DFT results

Within DFT-r2SCAN, indium(III) nitride (InN) [P63mc, No. 186] (WZ, (10-10)[-12-10] shear loading, other σij = 0) is found to have a d_min(In–N) at peak stress (neighbor pairs of the unstrained lattice) of 2.16 Å and a length of the longest original In–N bond at the stress maximum of 2.19 Å.